DFT results

| crystal | symmetry | functional | Abbe value |
|---|---|---|---|
| F6HK | #12 | r2SCAN shifted to the HSE06 gap | 25 |
| C9H11N3S2 | P-1 | r2SCAN+rVV10 shifted to the HSE06 gap | 9.9 |
| AgF8GeLi2 | #65 | r2SCAN shifted to the HSE06 gap | 6.6 |
| F2Na | #71 | r2SCAN shifted to the HSE06 gap | 9.2 |
| C24H26N4O4 | P-1 | r2SCAN+rVV10 shifted to the HSE06 gap | 9.4 |
| C30H38O6 | #2 | r2SCAN+rVV10 shifted to the HSE06 gap | 4.8 |
| C2CuRb | #123 | r2SCAN shifted to the HSE06 gap | 8.5 |
| C8H16Au2N8Pt | #2 | r2SCAN+rVV10 shifted to the HSE06 gap | 5.3 |
| ClF5NRe | #11 | r2SCAN+rVV10 shifted to the HSE06 gap | 16 |
| C26H32F2S2 | #2 | r2SCAN+rVV10 shifted to the HSE06 gap | 6.2 |
| CaBr4 | P-1 | r2SCAN+rVV10 shifted to the HSE06 gap | 7.5 |
| C12H9Br3N2Zn | #2 | r2SCAN+rVV10 shifted to the HSE06 gap | 6.2 |
| C4H2Cl2N2S | P21/c | r2SCAN+rVV10 shifted to the HSE06 gap | 8.9 |
| C13H11NO4 | #2 | r2SCAN+rVV10 shifted to the HSE06 gap | 5.3 |
| C14H20N6O8S2Zn | #2 | r2SCAN+rVV10 shifted to the HSE06 gap | 6.3 |